formula; system; method; remark; log10 of the bimolecular rate constant in cm³/(molecule·s) at 100 °C (high-pressure limit); log10 of the bimolecular rate constant in cm³/(molecule·s) at 200 °C (high-pressure limit); log10 of the bimolecular rate constant in cm³/(molecule·s) at 300 °C (high-pressure limit); log10 of the bimolecular rate constant in cm³/(molecule·s) at 400 °C (high-pressure limit)
gas-phase ligand exchange Cu(dmap)2 + SiH(CH3)3 → CuH(dmap) + Si(CH3)3(OCH(CH2N(CH3)2)(CH3)); dmap: 1-dimethylamino-2-propoxide; transition-state theory with Eckart tunneling on PW6B95-D3(BJ)//ωB97X-D3(BJ); not checked against measurements; -21.9; -20.7; -19.9; -19.3
gas-phase reaction of CuCl with GeH₃ to give atomic copper and GeH₃Cl; -; transition-state theory with Eckart tunneling on ωB97M-V//ωB97X-D3(BJ); "not checked against measurements; overstated, as the saddle lies below the reactants"; -9.7; -10.2; -10.6; -10.8
gas-phase reaction W(OH)₃Br₂ + H₂O → W(OH)₄Br + HBr; -; transition-state theory with Eckart tunneling on PBE0-D3(BJ)//ωB97X-D3(BJ); "the same calculation in ωB97M-V missed its lab check on rates; strong spin-orbit coupling is left out"; -13.1; -13.2; -13.4; -13.5
gas-phase addition Ta((CH₃)₃CN)(N(CH₃)₂)3 + BCl₃ → Ta(BCl₂NC(CH₃)₃)(N(CH₃)₂)3Cl; -; transition-state theory with Eckart tunneling on PBE0-D3(BJ)//ωB97X-D3(BJ); "not checked against measurements; a lower saddle may exist; overstated, as the saddle lies below the reactants; may be far slower at low pressure"; -15.1; -15.2; -15.3; -15.3
the gas-phase ligand exchange Nb(N(CH3)2)5 + BH3 → NbH(N(CH3)2)4 + BH2N(CH3)2; -; transition-state theory with Eckart tunneling on PW6B95-D3(BJ)//ωB97X-D3(BJ); "not checked against measurements; in ωB97M-V at 300 °C it's limited by collisions, so only an upper bound; overstated, as the saddle lies below the reactants"; -9.2; -9.2; -9.1; -9.1
gas-phase reaction Hf(N(CH₃)₂)4 + Si₂H₆ → HfH(N(CH₃)₂)3 + CH₃N(CH₃)SiH₂SiH₃; -; transition-state theory with Eckart tunneling on r2SCAN-D4//ωB97X-D3(BJ); not checked against measurements; -19.2; -18.5; -18.0; -17.6
gas-phase conversion of MoOF₄ to MoO(SiCl₃)F₃ via silylation by Si₂Cl₆ with release of SiCl₃F; -; transition-state theory with Eckart tunneling on PW6B95-D3(BJ)//ωB97X-D3(BJ); not checked against measurements; -34.3; -30.3; -27.7; -25.8
homogeneous gas reaction in which Ti(CH₃)Cl₃ and AlH(CH₃)₂ swap ligands to yield TiHCl₃ and Al(CH₃)₃; -; transition-state theory with Eckart tunneling on PW6B95-D3(BJ)//ωB97X-D3(BJ); "not checked against measurements; overstated, as the saddle lies below the reactants"; -13.9; -14.2; -14.4; -14.6